First-principles data

* aqueous species Ge(H2O)4²⁺, distorted seesaw, singlet: ωB97M-V/SMD//B3LYP-D4 with no outer waters lowest Wiberg bond order from Ge to water 0.32, highest Wiberg bond order from Ge to water 0.49